orthorhombic PbCl2 by rev-vdW-DF2 -> mean electron mass 0.94 m_e
MoSnS2Se2 (C2/m), in the unit cell of HfSnS2Se2 by DFT-HSE06 -> computed band gap 0.00 eV
Hf2Au2Al3Ga (Fmmm) by DFT-PBEsol -> density of states within about 0.2 eV of the Fermi level 0.381 states/eV per atom
LiSr2CuO4 (P4/mmm) by PBEsol+DMFT -> largest lasting moment of a d shell in the paramagnet 0.014 μB, largest instantaneous moment of a d shell 0.803 μB